| Formula | System | Method | Remark | Quadrupole coupling C_Q of ⁶⁷Zn [MHz] |
|---|---|---|---|---|
| amorphous In-Zn oxide (In:Zn = 1:2) | Zn atom (bonded to 4 O; 3.67 Å from the defect) at an O vacancy holding one H (charge +1; as H on metal; the missing O was bonded to 4 Zn; nearest metals Zn at 1.8 Å, Zn at 1.8 Å, Zn at 2.0 Å, Zn at 2.4 Å and Zn at 3.1 Å) | HSE06 on r2SCAN geometries | such values missed their lab check; a learned potential made the glass | -12.8 |
| amorphous Ga-Zn oxide (Ga:Zn = 1:5) | Zn atom (bonded to 4 O; 3.12 Å from the defect) at an O vacancy holding one H (charge -1; as H on metal; the missing O was bonded to 5 Zn; nearest metals Zn at 2.0 Å, Zn at 2.0 Å, Zn at 2.2 Å, Zn at 2.4 Å and Zn at 2.5 Å) | LAK on r2SCAN geometries | such values missed their lab check; a learned potential made the glass; it may ionize in a larger cell; metals trap two of the electrons, and in HSE06 such forms are almost never as stable as charge +1 | 22.0 |